compound, case, functional, remark, result
near-surface diffusion of O deeper into Al/Ru-terminated RuAl(110), "10.5 at./nm² of adsorbed O (8 per simulation cell), surface-to-subsurface migration of the weakest-bound atom between its most stable sites, final depth up to 2.15 Å, others as surface spectators", rev-vdW-DF2 + harmonic transition-state theory, not checked against measurements; the saddle leads to a state with another adatom moved, log₁₀[k(200 °C)/s⁻¹] 0.4; log₁₀[k(300 °C)/s⁻¹] 2.6; log₁₀[k(400 °C)/s⁻¹] 4.1
4-atom Fe nucleus on a Co(0001) substrate, "best structure from the search, no reaction with the substrate", RPBE, the same calculation in r2SCAN+rVV10 missed its lab check, "energy gain per atom on clustering of isolated adatoms (positive if clustering is favorable) 0.23 eV; energy to remove one atom from the cluster as an isolated adatom 0.37 eV; E/atom above the bulk metal 0.61 eV; E_b = (E_slab + n E_atom − E_cluster/slab)/n 3.66 eV; fragmentation energy, N → 2 + 2 atoms, both fragments adsorbed 0.66 eV"
gas-phase reaction MoCp2 + Si(OH)(CH3)(OSiH3)2 → MoH(OSi(CH3)(OSiH3)2)Cp2, second reactant: a molecular model of a silanol beside a methyl; surface modeled: a low-k organosilicate, PW6B95-D3(BJ)//ωB97X-D3(BJ), not checked against measurements, H(products) − H(reactants) at 298 K -129.9 kJ/mol
GaN, "Cd on the Ga site adjacent to Mn on the Ga site, most stable geometry for each charge state", DD-r2SCAN, not checked against measurements, (−1/0) acceptor level above the valence band 1.52 eV; pressure derivative of the (0/-1) level position above the valence-band maximum 14 meV/GPa; pressure coefficient of E_C − ε(0/-1) 24 meV/GPa